Relaxed structures from a DFT study of these cases:
- an O vacancy with added NH near the interface of HfO2 on Si(001)
- an O vacancy near the interface of HfO2 on Si(001)

They can include metastable forms and reference structures, such as a clean host or a free molecule. Learned potentials proposed many of the starting structures, and made any amorphous part.

A periodic cell (H5Hf39NO89Si104, charge -2), relaxed in r2SCAN:
238
Lattice="10.8885 0 0 0 10.8885 0 -0.3885 -0.5417 31.6355" pbc="T T T"
O 6.573 9.637 0.033
O 1.4 9.386 0.143
O 1.225 4.173 0.286
Si 7.683 8.417 0.399
Si 0.2 10.484 0.384
Si 2.428 3.083 0.548
Si 5.487 10.802 0.521
Si 0.007 5.213 0.645
Si 5.875 4.979 0.721
Si 2.462 8.261 0.687
Si 7.506 3.197 0.767
Si 1.257 1.329 1.68
Si 9.385 9.489 1.712
Si 6.634 1.386 1.948
Si 4.018 4.111 1.925
Si 6.728 6.815 1.894
Si 3.99 9.552 1.884
Si 9.348 4.061 1.952
Si 1.19 6.78 1.953
Si 2.586 0.041 3.183
Si 8.095 -0.004 3.162
Si 10.765 2.626 3.163
Si 5.321 8.152 3.236
Si 10.684 8.17 3.216
Si 5.26 2.697 3.325
Si 2.629 5.464 3.265
Si 8.082 5.503 3.311
Si 1.234 4.042 4.54
Si 6.709 9.534 4.547
Si 1.199 9.551 4.539
Si 3.905 1.342 4.644
Si 9.413 1.33 4.584
Si 6.665 4.103 4.608
Si 3.948 6.83 4.63
Si 9.42 6.831 4.668
Si 5.324 -0.02 5.933
Si 8.04 2.714 5.932
Si 10.791 5.421 5.941
Si 2.555 8.193 5.936
Si 10.749 -0.013 5.96
Si 2.56 2.722 5.974
Si 5.302 5.452 5.98
Si 8.026 8.191 5.969
Si 1.203 1.361 7.322
Si 6.667 1.355 7.309
Si 3.932 4.083 7.335
Si 9.401 4.078 7.291
Si 1.229 6.802 7.32
Si 6.668 6.827 7.319
Si 3.944 9.526 7.294
Si 9.383 9.53 7.342
Si 2.585 0.002 8.649
Si 8.044 5.453 8.642
Si 8.011 -0.003 8.699
Si 5.301 2.709 8.683
Si 10.741 2.73 8.676
Si 2.581 5.451 8.702
Si 5.285 8.164 8.672
Si 10.736 8.15 8.688
Si 3.91 1.352 10.043
Si 9.385 1.375 10.034
Si 6.682 4.109 10.001
Si 1.24 9.522 10.011
Si 1.205 4.087 10.057
Si 3.958 6.802 10.06
Si 9.374 6.783 10.061
Si 6.62 9.52 10.056
Si -0.111 0.014 11.356
Si 5.237 -0.017 11.421
Si 2.561 2.72 11.417
Si 8.038 2.773 11.366
Si -0.138 5.446 11.444
Si 5.319 5.418 11.406
Si 7.958 8.116 11.401
Si 2.585 8.169 11.394
Si 9.391 9.505 12.617
Si 6.595 1.458 12.65
Si 1.216 1.353 12.796
Si 3.951 4.067 12.77
Si 9.384 4.083 12.813
Si 1.266 6.808 12.778
Si 6.616 6.754 12.846
Si 3.873 9.512 12.833
Si 8.009 0.068 13.813
Si -0.124 8.226 14.023
Si 2.491 -0.028 14.215
Si -0.109 2.738 14.18
Si 5.283 2.713 14.17
Si 2.665 5.449 14.162
Si 8.003 5.384 14.22
Si 5.187 8.09 14.202
Si 6.693 9.608 15.139
Si 9.265 1.32 15.32
Si 9.494 6.792 15.383
Si 1.342 4.077 15.539
Si 3.942 1.302 15.557
Si 6.614 4.041 15.642
Si 1.24 9.363 15.551
Si 3.954 6.695 15.765
Si 8.136 8.357 16.404
Si 10.389 10.58 16.519
Si 5.553 -0.006 16.731
Si 0.278 5.813 16.715
Si 7.696 2.29 16.781
Si 2.967 2.962 16.941
Si 5.157 5.129 17.206
Si 2.123 7.219 17.182
O 9.195 9.487 17.177
O 6.642 1.106 17.324
O 6.99 7.689 17.302
N 4.112 3.903 17.791
O 10.572 0.42 18.008
H 8.383 2.82 17.985
O 5.013 9.894 17.953
O 10.645 5.241 18.14
H 1.969 8.362 18.107
H 2.541 6.17 18.242
O 2.278 2.236 18.26
O 5.85 5.797 18.568
Hf 5.994 8.001 19.011
Hf 9.212 10.227 19.268
Hf 0.952 1.361 19.444
O 7.721 8.969 19.401
O 1.646 10.273 19.546
O 3.937 7.915 19.57
Hf 3.662 9.993 19.662
O 10.533 2.803 19.813
O 8.048 0.879 19.878
O 4.278 1.082 19.896
Hf 3.913 3.203 19.916
O 8.553 6.162 19.857
Hf 10.062 4.823 19.957
O 5.961 3.015 20.052
O 10.12 8.726 20.241
Hf 6.801 4.984 20.416
O 2.439 4.503 20.453
O 8.458 3.765 20.635
O 5.473 9.771 20.601
Hf 6.199 0.972 20.734
O 10.438 0.338 20.786
O 6.507 7.192 20.797
O 4.775 5.081 20.971
Hf 3.294 6.583 21.042
O 2.022 1.911 21.071
Hf 8.411 7.846 21.164
Hf 9.189 1.993 21.36
Hf 0.836 9.55 21.437
O 0.337 5.242 21.518
O 1.48 7.618 21.542
O 2.927 10.072 21.616
O 7.622 9.839 21.88
O 7.296 1.956 22.168
O 3.987 2.896 22.191
Hf 1.677 3.752 22.229
O 4.354 7.649 22.272
O 9.102 6.285 22.409
O 6.841 4.933 22.47
O 5.249 0.494 22.616
O -0.245 2.795 22.556
Hf 3.221 0.906 22.655
Hf 5.685 9.045 22.654
O 10.102 8.666 22.778
O 3.004 5.424 22.885
Hf 0.129 6.715 22.96
Hf 4.959 4.482 23.144
O 0.97 -0.354 23.29
O 7.391 7.931 23.279
O 9.174 0.754 23.4
O 2.02 2.197 23.669
Hf 8.59 9.728 23.69
O 0.838 5.01 24.038
Hf 7.776 5.979 23.99
Hf 0.186 1.442 24.059
Hf 6.767 1.479 24.054
O 1.599 7.694 24.311
O 3.276 -0.267 24.435
O 5.949 3.231 24.374
O 6.632 10.346 24.416
O 5.663 5.96 24.492
O 4.946 8.548 24.699
O 9.901 6.629 24.821
Hf 2.593 5.96 24.892
O 3.609 4.196 25.046
O 8.512 4.386 25.182
Hf 1.628 9.567 25.17
O 0.206 2.825 25.516
O 5.11 1.322 25.569
Hf 10.478 4.772 25.727
O 8.817 9.58 25.689
O 0.721 0.381 25.789
O 7.963 1.496 25.754
Hf 4.79 10.249 25.794
O 7.607 6.973 25.863
Hf 5.628 7.225 26.063
Hf 4.347 2.973 26.364
O 1.377 5.598 26.501
O 3.619 6.781 26.471
Hf 9.375 7.74 26.536
O 0.313 8.69 26.691
O 3.056 9.419 26.7
Hf 7.756 3.279 26.82
O 5.892 4.179 26.872
O 6.194 9.181 27.018
Hf 7.974 -0.135 27.269
Hf 0.447 1.801 27.329
O 2.471 2.668 27.32
O 9.735 3.351 27.338
O 9.88 5.964 27.493
O 9.795 0.458 27.842
O 4.453 0.315 27.909
O 7.092 1.711 28.009
Hf 2.246 6.594 28.058
O 6.026 6.738 28.123
O 8.868 8.857 28.201
O 1.408 0.18 28.524
Hf 3.073 9.871 28.64
O 4.691 2.945 28.747
O 7.789 4.339 28.715
O 3.62 5.274 28.691
Hf -0.111 9.682 28.651
Hf 5.804 4.878 28.858
O 1.622 8.395 28.931
Hf 10.039 4.59 28.999
O 6.938 -0.441 29.136
O 0.489 2.931 29.081
Hf 2.467 3.581 29.139
Hf 5.598 1.152 29.244
O 1.149 5.315 29.163
Hf 6.383 8.49 29.154
O 4.432 8.61 29.369
O 7.496 7.395 30.503
O 10.218 10.2 30.503
O 2.759 2.417 30.734
O 4.641 0.183 30.809
O 5.389 4.845 30.794
H 7.339 2.282 30.94
O 9.772 5.094 30.909
H 2.721 7.029 31.172

A periodic cell (H5Hf39NO89Si104), relaxed in r2SCAN:
238
Lattice="10.8885 0 0 0 10.8885 0 -0.3885 -0.5417 31.6355" pbc="T T T"
O 1.326 9.361 0.164
O 1.19 4.15 0.254
Si 7.627 8.383 0.37
Si 0.147 10.481 0.411
Si 5.342 10.699 0.436
Si 2.417 3.088 0.51
Si 10.873 5.195 0.639
Si 7.434 3.182 0.711
Si 5.823 4.983 0.694
Si 2.383 8.223 0.689
Si 1.238 1.325 1.657
Si 9.311 9.476 1.691
Si 6.526 1.34 1.825
Si 9.297 4.03 1.901
Si 3.972 4.117 1.91
Si 6.687 6.796 1.882
Si 3.917 9.497 1.889
Si 1.132 6.749 1.968
Si 8.001 -0.015 3.103
Si 10.722 2.61 3.127
Si 2.538 0.023 3.169
Si 5.278 8.121 3.227
Si 10.616 8.152 3.199
Si 5.209 2.664 3.268
Si 2.582 5.446 3.266
Si 8.044 5.471 3.281
Si 9.349 1.31 4.529
Si 1.182 4.021 4.521
Si 1.145 9.528 4.516
Si 6.656 9.52 4.524
Si 3.866 1.322 4.618
Si 6.62 4.066 4.565
Si 3.904 6.806 4.623
Si 9.371 6.803 4.65
Si 5.28 -0.036 5.915
Si 10.687 -0.031 5.92
Si 2.516 2.7 5.944
Si 7.997 2.692 5.901
Si 10.749 5.401 5.926
Si 2.509 8.174 5.918
Si 7.977 8.172 5.941
Si 5.261 5.417 5.951
Si 1.153 1.339 7.284
Si 6.631 1.335 7.286
Si 3.889 4.056 7.31
Si 9.358 4.055 7.268
Si 1.192 6.778 7.306
Si 6.622 6.802 7.288
Si 3.899 9.508 7.274
Si 9.339 9.509 7.313
Si 2.538 -0.013 8.618
Si 10.702 2.705 8.649
Si 8.002 5.436 8.613
Si 5.243 8.142 8.646
Si 7.977 -0.022 8.677
Si 5.264 2.69 8.658
Si 2.546 5.421 8.686
Si 10.697 8.135 8.662
Si 3.874 1.327 10.013
Si 9.353 1.353 10.016
Si 1.164 4.053 10.042
Si 6.644 4.092 9.974
Si 3.922 6.78 10.038
Si 9.338 6.764 10.028
Si 1.197 9.513 9.984
Si 6.588 9.497 10.029
Si 10.742 -0.009 11.35
Si 8.009 2.762 11.337
Si 5.21 -0.033 11.392
Si 2.53 2.683 11.4
Si 5.296 5.407 11.385
Si 10.703 5.422 11.414
Si 7.931 8.095 11.376
Si 2.543 8.157 11.354
Si 6.577 1.443 12.618
Si 9.343 9.493 12.615
Si 3.918 4.049 12.728
Si 1.22 6.798 12.729
Si 1.179 1.327 12.799
Si 9.34 4.071 12.8
Si 6.612 6.737 12.828
Si 3.86 9.469 12.79
Si 7.974 0.062 13.815
Si 10.673 8.147 14.011
Si 5.272 2.714 14.119
Si 2.623 5.448 14.086
Si 2.522 -0.051 14.187
Si -0.14 2.745 14.164
Si 7.98 5.375 14.237
Si 5.189 8.075 14.167
Si 6.661 9.602 15.147
Si 9.231 1.341 15.306
Si 3.961 1.296 15.496
Si 1.308 4.115 15.489
Si 9.46 6.75 15.481
Si 1.097 9.434 15.485
Si 6.547 4.054 15.634
Si 3.899 6.697 15.68
Si 8.085 8.356 16.434
Si 10.279 -0.268 16.598
Si 5.544 0.027 16.734
Si 1.975 7.624 16.701
Si 7.667 2.328 16.773
Si 2.889 2.913 16.806
Si 0.353 5.847 16.79
Si 5.047 5.122 17.198
O 9.112 9.517 17.215
O 6.633 1.133 17.334
O 6.902 7.674 17.29
N 3.999 3.849 17.732
O 2.004 2.089 17.904
H 8.37 2.867 17.964
O 4.984 9.98 17.991
O 10.472 0.442 18.079
H 2.186 8.039 18.108
O 0.108 5.39 18.347
O 5.694 5.799 18.589
Hf 5.967 8.039 19.006
H 1.938 5.333 19.257
Hf 0.929 1.482 19.399
O 7.704 8.957 19.368
Hf 9.127 10.292 19.351
O 3.944 8.108 19.643
O 1.691 10.409 19.56
O 10.395 2.846 19.748
O 8.559 6.18 19.745
Hf 3.701 10.195 19.711
O 2.74 5.286 19.799
O 7.996 0.992 19.916
O 4.226 1.286 19.894
Hf 3.915 3.488 19.876
O 5.938 3.161 20.016
Hf 10.077 4.879 20.058
O 10.184 8.79 20.148
Hf 6.809 5.065 20.443
O 2.039 2.712 20.639
Hf 6.162 1.186 20.728
O 8.441 3.854 20.701
O 5.52 9.979 20.675
O 10.463 0.426 20.84
O 6.521 7.215 20.787
O 4.76 5.116 21.097
Hf 8.517 7.827 21.121
Hf 3.42 6.833 21.177
Hf 9.18 2.082 21.382
Hf 0.781 9.608 21.445
O 0.613 5.2 21.451
O 1.578 7.722 21.561
O 2.784 10.382 21.707
O 7.927 9.801 21.763
O 7.268 2.089 22.178
O 3.88 2.955 22.323
O 9.254 6.134 22.266
Hf 1.749 3.733 22.43
O 4.459 7.92 22.389
O 6.874 4.959 22.5
O -0.208 2.834 22.58
O 10.142 8.494 22.592
O 5.369 0.553 22.69
Hf 5.945 9.173 22.671
Hf 3.41 0.88 22.919
O 3.026 5.511 22.893
Hf 0.252 6.682 22.923
Hf 5.003 4.507 23.22
O 7.578 7.914 23.203
O 9.098 0.916 23.406
O 0.562 10.374 23.485
O 1.925 2.036 23.594
Hf 8.873 9.777 23.629
Hf 7.888 5.995 23.958
Hf 6.916 1.46 24.079
O 0.903 4.994 24.073
Hf 0.088 1.451 24.151
O 6.955 10.331 24.2
O 1.619 7.703 24.334
O 5.923 3.18 24.431
O 3.206 -0.296 24.532
O 5.714 6.005 24.493
O 9.954 6.641 24.765
O 5.121 8.716 24.761
O 3.625 4.202 25.044
Hf 2.654 6.016 24.95
O 8.571 4.401 25.207
Hf 1.543 9.544 25.3
O 0.276 2.87 25.544
O 5.159 1.228 25.577
O 8.973 9.617 25.644
O 8.059 1.504 25.805
Hf 10.541 4.818 25.763
O 7.686 7.022 25.796
O 0.748 0.435 25.861
Hf 5.727 7.289 26.045
Hf 4.669 10.237 25.999
Hf 4.472 2.982 26.331
O 3.708 6.888 26.444
O 1.45 5.702 26.54
Hf 9.407 7.772 26.544
O 0.364 8.668 26.771
Hf 7.846 3.3 26.882
O 5.979 4.198 26.871
O 2.981 9.489 26.854
O 6.268 9.261 27.043
Hf 8.019 -0.125 27.294
O 2.572 2.696 27.313
Hf 0.52 1.842 27.391
O 9.824 3.402 27.377
O 9.92 6.004 27.484
O 9.825 0.509 27.884
O 4.468 0.322 27.994
O 7.08 1.703 28.004
Hf 2.394 6.739 28.111
O 6.167 6.767 28.069
O 8.89 8.903 28.178
O 1.423 0.239 28.607
O 3.729 5.335 28.633
O 7.848 4.338 28.732
Hf -0.085 9.732 28.715
O 4.773 2.973 28.751
Hf 5.888 4.924 28.859
Hf 3.102 9.955 28.909
Hf 10.18 4.667 29.019
O 0.606 3.023 29.094
Hf 2.589 3.651 29.113
O 1.63 8.486 29.051
O 6.943 -0.424 29.207
O 1.262 5.421 29.16
O 4.359 8.412 29.184
Hf 6.357 8.498 29.169
Hf 5.646 1.18 29.298
O 7.477 7.368 30.472
O 10.177 10.228 30.528
O 4.387 -0.065 30.646
O 2.815 2.467 30.719
O 5.368 4.885 30.771
H 7.249 2.296 30.863
O 9.801 5.149 30.897
H 2.649 7.007 31.168
O 6.064 9.011 31.562

A periodic cell (H5Hf39NO89Si104, charge +1, net moment 1 μB), relaxed in r2SCAN:
238
Lattice="10.8885 0 0 0 10.8885 0 -0.3885 -0.5417 31.6355" pbc="T T T"
O 1.339 9.345 0.152
O 1.2 4.14 0.263
Si 7.637 8.375 0.363
Si 0.167 10.473 0.389
Si 5.356 10.701 0.422
Si 2.421 3.071 0.517
Si -0.008 5.184 0.643
Si 7.451 3.174 0.715
Si 5.833 4.969 0.704
Si 2.399 8.211 0.677
Si 1.248 1.309 1.659
Si 9.329 9.469 1.675
Si 6.541 1.332 1.825
Si 9.31 4.018 1.909
Si 3.983 4.099 1.914
Si 6.703 6.786 1.881
Si 3.932 9.49 1.875
Si 1.149 6.739 1.962
Si 8.019 -0.027 3.095
Si 10.736 2.595 3.129
Si 2.555 0.01 3.166
Si 5.291 8.114 3.219
Si 10.632 8.145 3.189
Si 5.225 2.651 3.271
Si 2.596 5.434 3.264
Si 8.058 5.462 3.283
Si 9.364 1.295 4.525
Si 1.199 4.007 4.519
Si 1.162 9.515 4.509
Si 6.674 9.508 4.516
Si 3.882 1.308 4.616
Si 6.636 4.054 4.564
Si 3.922 6.796 4.615
Si 9.39 6.795 4.643
Si 5.299 -0.05 5.913
Si 10.706 -0.045 5.918
Si 2.533 2.687 5.946
Si 8.015 2.679 5.899
Si 5.279 5.407 5.948
Si 10.766 5.389 5.923
Si 2.526 8.161 5.914
Si 7.995 8.161 5.939
Si 1.171 1.322 7.282
Si 6.65 1.321 7.281
Si 3.909 4.045 7.306
Si 9.377 4.04 7.262
Si 1.212 6.764 7.299
Si 6.642 6.788 7.284
Si 3.918 9.492 7.268
Si 9.359 9.496 7.309
Si 2.558 -0.031 8.62
Si 8.022 5.42 8.614
Si 5.263 8.127 8.646
Si 7.997 -0.034 8.678
Si 5.285 2.678 8.658
Si 10.721 2.691 8.651
Si 2.567 5.41 8.688
Si 10.72 8.121 8.663
Si 3.894 1.315 10.005
Si 9.372 1.34 10.017
Si 1.189 4.036 10.035
Si 6.665 4.076 9.973
Si 9.364 6.747 10.021
Si 3.945 6.766 10.038
Si 1.22 9.493 9.987
Si 6.61 9.482 10.022
Si -0.121 -0.021 11.354
Si 5.231 -0.045 11.39
Si 2.554 2.669 11.406
Si 8.027 2.748 11.353
Si 5.316 5.389 11.393
Si 10.731 5.403 11.417
Si 2.568 8.139 11.372
Si 7.954 8.079 11.373
Si 6.584 1.429 12.623
Si 9.371 9.47 12.601
Si 3.945 4.027 12.737
Si 1.255 6.758 12.737
Si 1.206 1.314 12.801
Si 9.376 4.054 12.802
Si 6.641 6.717 12.821
Si 3.888 9.467 12.791
Si 7.997 0.043 13.813
Si 10.701 8.122 14
Si 2.657 5.407 14.133
Si 2.555 -0.047 14.204
Si -0.108 2.727 14.184
Si 5.284 2.694 14.161
Si 8.008 5.355 14.238
Si 5.218 8.062 14.162
Si 6.681 9.591 15.131
Si 9.248 1.325 15.297
Si 1.333 4.073 15.544
Si 9.492 6.729 15.464
Si 1.132 9.411 15.454
Si 3.964 1.297 15.56
Si 6.588 4.035 15.638
Si 3.947 6.694 15.683
Si 8.121 8.348 16.43
Si 10.321 10.602 16.565
Si 2.007 7.615 16.689
Si 5.568 -0.015 16.751
Si 7.693 2.298 16.791
Si 0.38 5.84 16.805
Si 2.958 2.959 16.951
Si 5.127 5.147 17.22
O 9.168 9.49 17.194
O 6.659 1.098 17.325
O 6.96 7.687 17.302
N 4.071 3.935 17.794
O 10.543 0.436 18.028
H 8.399 2.829 17.983
O 5.015 9.898 17.962
H 2.183 8.057 18.089
O 2.253 2.232 18.244
O 0.123 5.394 18.352
O 5.806 5.818 18.569
Hf 5.98 8.014 19.022
Hf 9.195 10.256 19.313
O 7.702 8.996 19.399
Hf 0.932 1.404 19.469
O 1.656 10.31 19.539
H 1.799 4.765 19.574
O 3.918 7.952 19.577
Hf 3.669 10.046 19.689
O 10.534 2.883 19.801
O 8.527 6.188 19.79
O 8.065 0.939 19.891
O 4.329 1.118 19.873
Hf 3.992 3.182 19.965
Hf 10.032 4.899 20.045
O 5.982 3.042 20.067
O 2.474 4.667 20.263
O 10.109 8.762 20.274
Hf 6.798 5.019 20.448
O 5.476 9.801 20.637
O 8.457 3.808 20.701
O 10.447 0.385 20.796
Hf 6.238 0.95 20.778
O 6.5 7.184 20.782
O 4.759 5.113 21.004
O 2.027 2.007 21.051
Hf 3.381 6.739 21.166
Hf 8.39 7.883 21.175
Hf 9.2 2.033 21.403
O 0.418 5.249 21.52
Hf 0.844 9.597 21.464
O 1.518 7.669 21.55
O 2.937 10.122 21.618
O 7.658 9.901 21.863
O 7.309 1.963 22.205
O 3.912 2.985 22.17
Hf 1.699 3.768 22.326
O 9.157 6.31 22.343
O 4.414 7.755 22.375
O 6.857 4.965 22.491
O 5.228 0.542 22.64
O -0.216 2.839 22.576
Hf 3.194 0.908 22.728
O 10.174 8.716 22.809
Hf 5.744 9.178 22.75
O 2.993 5.475 22.876
Hf 0.175 6.756 22.975
Hf 4.968 4.548 23.183
O 7.452 7.974 23.238
O 1.047 -0.244 23.267
O 9.219 0.793 23.399
O 2.029 2.264 23.713
Hf 8.65 9.77 23.713
Hf 7.831 6.016 24.003
Hf 0.188 1.483 24.11
Hf 6.798 1.51 24.12
O 0.865 5.038 24.056
O 1.625 7.751 24.314
O 5.864 3.224 24.367
O 6.708 10.377 24.363
O 3.305 -0.21 24.487
O 5.723 6.007 24.498
O 9.927 6.661 24.801
O 5 8.634 24.752
Hf 2.608 6.027 24.941
O 3.638 4.278 25.047
O 8.534 4.422 25.208
Hf 1.658 9.598 25.255
O 0.243 2.874 25.545
O 5.189 1.325 25.653
O 8.868 9.639 25.697
O 0.732 0.414 25.802
O 8.008 1.539 25.775
Hf 10.513 4.819 25.761
O 7.66 7.057 25.82
Hf 4.757 10.285 25.921
Hf 5.686 7.275 26.078
Hf 4.41 3.03 26.348
O 1.412 5.699 26.535
O 3.665 6.868 26.463
Hf 9.416 7.788 26.558
O 0.353 8.721 26.709
O 3.039 9.514 26.79
Hf 7.825 3.304 26.889
O 5.962 4.2 26.873
O 6.24 9.222 27.043
Hf 8.015 -0.122 27.324
O 2.538 2.713 27.315
Hf 0.5 1.845 27.369
O 9.801 3.413 27.37
O 9.899 6.013 27.498
O 9.829 0.518 27.863
O 4.496 0.319 27.965
O 7.118 1.711 28.041
Hf 2.362 6.705 28.11
O 6.13 6.747 28.09
O 8.908 8.914 28.201
O 1.441 0.241 28.555
O 3.701 5.308 28.645
O 7.833 4.343 28.749
Hf -0.064 9.737 28.681
O 4.754 2.965 28.75
Hf 3.122 9.951 28.838
Hf 5.866 4.906 28.872
Hf 10.139 4.66 29.022
O 1.636 8.481 28.996
O 0.57 3.001 29.087
Hf 2.549 3.635 29.131
O 6.936 -0.44 29.196
O 1.232 5.395 29.17
O 4.359 8.422 29.211
Hf 6.349 8.485 29.168
Hf 5.642 1.179 29.285
O 7.479 7.354 30.469
O 10.216 10.24 30.509
O 4.413 -0.049 30.642
O 2.804 2.442 30.723
O 5.353 4.872 30.786
H 7.277 2.291 30.872
O 9.791 5.135 30.912
H 2.665 6.993 31.158
O 6.079 9.008 31.567

A periodic cell (H5Hf39NO89Si104, charge +2), relaxed in r2SCAN:
238
Lattice="10.8885 0 0 0 10.8885 0 -0.3885 -0.5417 31.6355" pbc="T T T"
O 1.338 9.343 0.154
O 1.198 4.137 0.269
Si 7.638 8.374 0.361
Si 0.166 10.472 0.385
Si 5.359 10.702 0.42
Si 2.421 3.07 0.513
Si 10.879 5.182 0.639
Si 7.454 3.174 0.711
Si 5.834 4.967 0.7
Si 2.4 8.209 0.669
Si 1.248 1.308 1.652
Si 9.33 9.467 1.672
Si 6.542 1.333 1.823
Si 9.308 4.018 1.907
Si 3.984 4.097 1.911
Si 6.703 6.785 1.877
Si 3.932 9.489 1.868
Si 1.15 6.738 1.955
Si 8.019 -0.028 3.091
Si 10.737 2.594 3.123
Si 2.554 0.008 3.159
Si 5.29 8.113 3.213
Si 10.632 8.144 3.183
Si 5.226 2.651 3.269
Si 2.595 5.432 3.258
Si 8.056 5.461 3.28
Si 9.364 1.294 4.517
Si 1.198 4.005 4.51
Si 1.161 9.514 4.499
Si 6.672 9.508 4.508
Si 3.881 1.306 4.607
Si 6.636 4.053 4.559
Si 3.921 6.794 4.606
Si 9.39 6.795 4.635
Si 5.297 -0.052 5.909
Si 10.704 -0.046 5.914
Si 2.531 2.686 5.941
Si 8.014 2.676 5.896
Si 5.277 5.407 5.945
Si 10.765 5.387 5.918
Si 2.524 8.16 5.91
Si 7.994 8.16 5.934
Si 1.17 1.321 7.272
Si 6.648 1.319 7.272
Si 3.907 4.043 7.296
Si 9.377 4.039 7.254
Si 1.21 6.762 7.289
Si 6.641 6.787 7.275
Si 3.917 9.49 7.259
Si 9.357 9.495 7.299
Si 2.554 -0.034 8.618
Si 10.719 2.69 8.649
Si 8.02 5.418 8.612
Si 5.262 8.127 8.643
Si 7.994 -0.035 8.677
Si 5.282 2.677 8.654
Si 2.563 5.407 8.685
Si 10.718 8.119 8.66
Si 3.891 1.314 9.995
Si 9.371 1.338 10.008
Si 1.186 4.034 10.027
Si 6.661 4.075 9.964
Si 9.361 6.746 10.013
Si 3.942 6.765 10.027
Si 1.215 9.491 9.979
Si 6.608 9.48 10.015
Si -0.127 -0.022 11.355
Si 5.226 -0.047 11.391
Si 2.551 2.666 11.407
Si 8.023 2.747 11.352
Si 5.313 5.39 11.39
Si 10.726 5.401 11.419
Si 2.564 8.136 11.37
Si 7.952 8.079 11.376
Si 6.582 1.425 12.613
Si 9.372 9.466 12.601
Si 3.944 4.025 12.726
Si 1.252 6.755 12.728
Si 1.202 1.31 12.795
Si 9.37 4.052 12.797
Si 6.639 6.716 12.815
Si 3.883 9.464 12.784
Si 7.995 0.042 13.824
Si 10.701 8.119 14.008
Si 2.655 5.403 14.134
Si 2.548 -0.052 14.205
Si -0.115 2.723 14.184
Si 5.286 2.694 14.16
Si 8 5.354 14.244
Si 5.211 8.058 14.165
Si 6.665 9.592 15.126
Si 9.243 1.329 15.302
Si 3.963 1.297 15.537
Si 1.322 4.074 15.53
Si 9.485 6.726 15.461
Si 1.128 9.409 15.459
Si 6.582 4.034 15.636
Si 3.941 6.69 15.679
Si 8.105 8.347 16.444
Si 10.312 10.6 16.575
Si 2.007 7.615 16.695
Si 5.559 -0.012 16.759
Si 7.688 2.302 16.804
Si 0.375 5.838 16.815
Si 2.947 2.951 16.95
Si 5.113 5.137 17.235
O 9.156 9.487 17.186
O 6.65 1.102 17.317
O 6.94 7.68 17.296
N 4.057 3.922 17.787
O 10.53 0.427 18.034
H 8.388 2.835 17.997
O 5.002 9.899 17.954
H 2.195 8.054 18.094
O 2.21 2.195 18.19
O 0.122 5.386 18.353
O 5.795 5.811 18.573
Hf 5.975 8.009 19.041
Hf 9.191 10.253 19.327
O 7.704 8.984 19.39
Hf 0.928 1.403 19.474
O 1.652 10.306 19.539
H 1.806 4.771 19.568
O 3.915 7.949 19.577
Hf 3.664 10.047 19.694
O 10.528 2.879 19.797
O 8.524 6.177 19.784
O 8.064 0.939 19.888
O 4.334 1.116 19.869
Hf 4 3.182 20.014
O 5.989 3.037 20.069
Hf 10.03 4.893 20.059
O 2.489 4.682 20.25
O 10.111 8.755 20.273
Hf 6.804 5.01 20.462
O 5.481 9.789 20.627
O 8.461 3.804 20.718
O 10.448 0.381 20.8
Hf 6.24 0.937 20.782
O 6.501 7.176 20.787
O 2.045 2.03 21.031
O 4.764 5.101 21.015
Hf 3.378 6.733 21.171
Hf 8.396 7.876 21.178
Hf 9.2 2.026 21.413
O 0.429 5.244 21.521
Hf 0.844 9.591 21.468
O 1.522 7.664 21.551
O 2.938 10.119 21.617
O 7.668 9.893 21.853
O 7.306 1.952 22.208
O 3.925 2.973 22.183
Hf 1.7 3.767 22.336
O 9.163 6.301 22.334
O 4.416 7.752 22.375
O 6.863 4.959 22.498
O 5.227 0.524 22.639
O -0.212 2.834 22.575
Hf 3.195 0.892 22.743
O 10.178 8.71 22.808
Hf 5.749 9.169 22.754
O 2.997 5.47 22.878
Hf 0.18 6.751 22.978
Hf 4.976 4.546 23.198
O 7.46 7.97 23.235
O 1.053 -0.245 23.264
O 9.224 0.79 23.395
O 2.03 2.258 23.711
Hf 8.655 9.766 23.714
Hf 7.839 6.012 24.007
Hf 0.189 1.478 24.114
Hf 6.8 1.505 24.127
O 0.868 5.032 24.057
O 1.626 7.746 24.315
O 5.873 3.222 24.376
O 6.718 10.371 24.358
O 3.306 -0.217 24.492
O 5.729 6.006 24.5
O 9.927 6.656 24.799
O 5.005 8.633 24.751
Hf 2.611 6.022 24.945
O 3.643 4.274 25.049
O 8.538 4.418 25.208
Hf 1.658 9.589 25.263
O 0.248 2.869 25.547
O 5.19 1.318 25.648
O 8.878 9.636 25.695
O 0.732 0.407 25.802
O 8.014 1.535 25.774
Hf 10.516 4.814 25.762
O 7.663 7.055 25.82
Hf 4.759 10.28 25.926
Hf 5.689 7.272 26.08
Hf 4.413 3.025 26.352
O 1.414 5.695 26.536
O 3.667 6.867 26.463
Hf 9.418 7.783 26.56
O 0.359 8.713 26.715
O 3.042 9.508 26.794
Hf 7.826 3.302 26.889
O 5.964 4.199 26.874
O 6.244 9.22 27.041
Hf 8.02 -0.123 27.323
O 2.539 2.71 27.314
Hf 0.503 1.841 27.372
O 9.803 3.409 27.37
O 9.9 6.008 27.497
O 9.833 0.514 27.865
O 4.497 0.318 27.963
O 7.118 1.709 28.036
Hf 2.36 6.702 28.111
O 6.134 6.746 28.089
O 8.908 8.91 28.201
O 1.443 0.238 28.557
O 3.702 5.309 28.645
O 4.755 2.964 28.748
O 7.834 4.34 28.749
Hf -0.062 9.733 28.682
Hf 3.125 9.948 28.84
Hf 5.868 4.905 28.869
Hf 10.14 4.656 29.021
O 1.641 8.479 29.002
O 0.572 2.999 29.089
Hf 2.551 3.635 29.128
O 6.939 -0.439 29.195
O 1.232 5.394 29.172
O 4.37 8.428 29.218
Hf 6.357 8.485 29.164
Hf 5.644 1.177 29.28
O 7.482 7.353 30.471
O 10.212 10.238 30.509
O 4.417 -0.045 30.645
O 2.807 2.443 30.724
O 5.351 4.87 30.785
H 7.287 2.289 30.872
O 9.788 5.132 30.912
H 2.667 6.99 31.151
O 6.085 9.011 31.575
